First-principles data

When F-covered Ir(100) at a coverage of 10.2 F atoms/nm², starting from the clean surface (1.18 nm² cell) is calculated with r2SCAN+rVV10 (remark: from a provisional projection), the mean ICOHP in the starting surface of the iridium–iridium back bonds that remain intact, surface Ir subsequently bonded to 1 added F is -1.62 eV and the final-state average ICOHP of the unbroken back bonds to Ir of surface Ir atoms having 1 added F neighbors is -1.58 eV.